Formula  Space group  Case  Functional  Remark  Result
rhombohedral Ga1 Hf2 Si3  R-3m  on the lattice of Hf2GaAl3  MS2  -  D(E) averaged from about 0.2 eV below to about 0.2 eV above E_F 0.566 states/eV per atom
orthorhombic Al1 Au1 La1 Zn2  Imm2  -  r2SCAN+D3(BJ)  -  D(E) averaged from about 0.2 eV below to about 0.2 eV above E_F 0.534 states/eV per atom
orthorhombic trisilver phosphide  Pmmn  -  r2SCAN-L  -  D(E) averaged from about 0.2 eV below to about 0.2 eV above E_F 0.186 states/eV per atom
PdNiSn  P42/mmc  on the lattice of CuNiSn  AM05  -  D(E) averaged from about 0.2 eV below to about 0.2 eV above E_F 0.530 states/eV per atom; maximum site-projected spin moment 0.000 μ_B
tetragonal Rh1 Si2 V2  P4/mbm  on the lattice of Ti2RhSi2  r2SCAN+D3(BJ)-ATM  -  D(E) averaged from about 0.2 eV below to about 0.2 eV above E_F 0.600 states/eV per atom; spin polarisation near the Fermi level 35.83 %; maximum site-projected spin moment 1.388 μ_B
cubic trimolybdenum phosphide  Pm-3n  -  optB88-vdW  doubtful  D(E) averaged from about 0.2 eV below to about 0.2 eV above E_F 0.558 states/eV per atom
tetragonal Al1 Ni6 Zr1  P4/mmm  +1.5% biaxial strain in the (110) plane  HSE06  -  D(E) averaged from about 0.2 eV below to about 0.2 eV above E_F 0.491 states/eV per atom; elastic strain energy 5.509 meV per atom; average in-plane stress (tensile positive) 4.862 GPa
cubic Al1 Co1 Nb1 Ni1  F-43m  +2% uniaxial strain along [111]  r²SCAN  -  D(E) averaged from about 0.2 eV below to about 0.2 eV above E_F 0.684 states/eV per atom; mean carrier speed at the Fermi energy 2.924 10⁵ m/s; spin polarisation near the Fermi level -51.02 %; maximum site-projected spin moment 1.465 μ_B; elastic strain energy 4.583 meV per atom; longitudinal stress in uniaxial tension (+) or compression (−) 5.397 GPa
orthorhombic Pt1 V5  Cmmm  -  LDA (VWN)  -  D(E) averaged from about 0.2 eV below to about 0.2 eV above E_F 0.875 states/eV per atom
B2 CoGa  Pm-3m  -1% uniaxial strain along [001]  r²SCAN  doubtful: the average over energy may be far from the value at the Fermi level itself, and can even change the other way  D(E) averaged from about 0.2 eV below to about 0.2 eV above E_F 0.624 states/eV per atom; mean carrier speed at the Fermi energy 2.649 10⁵ m/s
monoclinic tungsten(V) oxytribromide  C2/m  -2% uniaxial strain along [100]  rVV10  -  D(E) averaged from about 0.2 eV below to about 0.2 eV above E_F 0.966 states/eV per atom
tetragonal Pt8 Zr1  I4/mmm  -  PBEsol  -  D(E) averaged from about 0.2 eV below to about 0.2 eV above E_F 0.912 states/eV per atom
B2 TiRu  Pm-3m  -  revTPSS  -  D(E) averaged from about 0.2 eV below to about 0.2 eV above E_F 0.254 states/eV per atom; mean carrier speed at the Fermi energy 6.868 10⁵ m/s
Rb2NaZnF6  Fm-3m  on the lattice of K2NaZnF6  rMS-RPBEl  doubtful: the average over energy may be far from the value at the Fermi level itself, and can even change the other way  D(E) averaged from about 0.2 eV below to about 0.2 eV above E_F 0.884 states/eV per atom
monoclinic ordered W0.5Mo0.5Ni  Pm  -  r²SCAN  -  D(E) averaged from about 0.2 eV below to about 0.2 eV above E_F 0.853 states/eV per atom; Drude plasma energy ħω_p averaged over directions 5.452 eV; orientation-averaged ρλ product 7.784 10⁻¹⁶ Ω m²
cubic barium iron tantalate  Fm-3m  on the lattice of Ba2AlTaO6  optB88-vdW  -  D(E) averaged from about 0.2 eV below to about 0.2 eV above E_F 0.203 states/eV per atom; spin polarisation near the Fermi level 8.17 %; maximum site-projected spin moment 3.886 μ_B
orthorhombic Al3 Si3 Y2  Pmmm  on the lattice of Y2Ga3Al3  PBEsol  -  D(E) averaged from about 0.2 eV below to about 0.2 eV above E_F 0.465 states/eV per atom
rhombohedral Co2 Ge2 Ni1  R3m  at 12 GPa  PBEsol  -  D(E) averaged from about 0.2 eV below to about 0.2 eV above E_F 0.474 states/eV per atom
orthorhombic Cu1 Ni1 Sr2  Amm2  -  HSE06  -  D(E) averaged from about 0.2 eV below to about 0.2 eV above E_F 0.476 states/eV per atom; mean carrier speed at the Fermi energy 4.964 10⁵ m/s
trigonal Al3 As1 In1 N3  P3m1  -  r2SCAN+D4  -  D(E) averaged from about 0.2 eV below to about 0.2 eV above E_F 0.103 states/eV per atom
tetragonal Au2 Ba1 Zn2  I4/mmm  -  r2SCAN+SOC  -  D(E) averaged from about 0.2 eV below to about 0.2 eV above E_F 0.437 states/eV per atom
MoPt2Zn  P4/mmm  -  PBEsol  -  D(E) averaged from about 0.2 eV below to about 0.2 eV above E_F 0.548 states/eV per atom; mean carrier speed at the Fermi energy 4.748 10⁵ m/s; Voigt–Reuss–Hill shear modulus 109.4 GPa; VRH Young's modulus 284.6 GPa; C11 464.2 GPa; C12 88.89 GPa
tetragonal Ba2 Cu1 Sr2  P4/mmm  -  rSCAN  -  D(E) averaged from about 0.2 eV below to about 0.2 eV above E_F 0.956 states/eV per atom
Pd  Fm-3m  -  vdW-DF3-opt1  -  D(E) averaged from about 0.2 eV below to about 0.2 eV above E_F 2.255 states/eV per atom; mean carrier speed at the Fermi energy 2.877 10⁵ m/s
tetragonal P1 S1 Ti1  P4/nmm  on the lattice of ZrPS  LDA (VWN)  -  D(E) averaged from about 0.2 eV below to about 0.2 eV above E_F 0.522 states/eV per atom
ZrAs  R3m  -  LDA  -  D(E) averaged from about 0.2 eV below to about 0.2 eV above E_F 0.264 states/eV per atom; mean carrier speed at the Fermi energy 3.306 10⁵ m/s; E − E(P63/mmc) 37.05 meV per atom
tetragonal Al2 Au1 Cu5  I4/mmm  -  WC  -  D(E) averaged from about 0.2 eV below to about 0.2 eV above E_F 0.317 states/eV per atom
orthorhombic niobium metal  Fddd  -  MGGAC  -  D(E) averaged from about 0.2 eV below to about 0.2 eV above E_F 1.038 states/eV per atom; mean carrier speed at the Fermi energy 5.849 10⁵ m/s
MgNi2Al  P4/mmm  +2.25% uniaxial strain along [110]  LDA  -  D(E) averaged from about 0.2 eV below to about 0.2 eV above E_F 0.522 states/eV per atom; mean carrier speed at the Fermi energy 5.097 10⁵ m/s; elastic strain energy 1.973 meV per atom; longitudinal stress in uniaxial tension (+) or compression (−) 2.902 GPa
orthorhombic Mg6 Sn1 Zn1  Amm2  -  PBEsol  doubtful: it relaxed to a cell whose proportions differ from the given one's by over 8%  D(E) averaged from about 0.2 eV below to about 0.2 eV above E_F 0.447 states/eV per atom
trigonal ordered PtS1.5Te0.5  P3m1  -  SCAN  -  D(E) averaged from about 0.2 eV below to about 0.2 eV above E_F 0.105 states/eV per atom
cubic Nb3 Ti1  Fm-3m  -  HSE06  -  D(E) averaged from about 0.2 eV below to about 0.2 eV above E_F 1.384 states/eV per atom; mean carrier speed at the Fermi energy 5.494 10⁵ m/s